DFT results

Nb6RuSn [Pm-3] / r2SCAN+SOC / electronic density of states near the Fermi level (within about 0.2 eV) 0.795 states/eV per atom
hexagonal carborundum [P-6m2] / TPSS / electronic density of states near the Fermi level (within about 0.2 eV) 0.278 states/eV per atom / mean Fermi velocity ⟨vF⟩ 10.89 10⁵ m/s
orthorhombic ordered Hf₀.₇₅Ti₀.₂₅Ir [Imm2], (100) biaxial strain, ε = -1.5% / optB88-vdW / electronic density of states near the Fermi level (within about 0.2 eV) 0.713 states/eV per atom
YTiHfIr2 [I-4m2], on the lattice of YTiNbIr2 / PBEsol+SOC / electronic density of states near the Fermi level (within about 0.2 eV) 0.814 states/eV per atom
tetragonal CoMgGe [P4/nmm], (001) biaxial strain, ε = +0.75% / HISS / electronic density of states near the Fermi level (within about 0.2 eV) 0.281 states/eV per atom / E(ε) − E(0) 1.088 meV per atom / ⟨σ∥⟩ (tension positive) 1.552 GPa
orthorhombic AlV₅ [Cmmm] / HSE / electronic density of states near the Fermi level (within about 0.2 eV) 0.569 states/eV per atom / VRH shear modulus G 71.89 GPa / modulus of elasticity (Hill average) 191.1 GPa / VRH Poisson's ratio 0.329 / polycrystalline P-wave velocity 6.966 km/s / polycrystalline shear wave velocity 3.518 km/s
orthorhombic TaHf₂N [Cmmm] / r²SCAN / electronic density of states near the Fermi level (within about 0.2 eV) 0.396 states/eV per atom / orientationally averaged unscreened plasma frequency 4.107 eV / directionally averaged resistivity–mean free path product 16.05 10⁻¹⁶ Ω m²
rhombohedral NiLaO₃ [R-3c] / r²SCAN / electronic density of states near the Fermi level (within about 0.2 eV) 0.301 states/eV per atom
orthorhombic PtCr₅ [Cmmm] / AM05 (remark: doubtful) / electronic density of states near the Fermi level (within about 0.2 eV) 0.729 states/eV per atom / DOS spin polarization near EF 31.21 % / maximum atom-resolved spin moment 1.941 μB
orthorhombic TaZr₂N₃ [Immm], in the Zr₂VN₃ lattice / revTPSS / electronic density of states near the Fermi level (within about 0.2 eV) 0.349 states/eV per atom
tetragonal InAuPt₂ [P4/mmm] / LDA (VWN) / electronic density of states near the Fermi level (within about 0.2 eV) 0.176 states/eV per atom / mean Fermi velocity ⟨vF⟩ 5.024 10⁵ m/s
tetragonal AlCuRh₂ [P4/mmm] / HSE / electronic density of states near the Fermi level (within about 0.2 eV) 0.599 states/eV per atom / mean Fermi velocity ⟨vF⟩ 4.339 10⁵ m/s / VRH shear modulus G 86.88 GPa / modulus of elasticity (Hill average) 228.9 GPa / C11 349.5 GPa / C12 105.9 GPa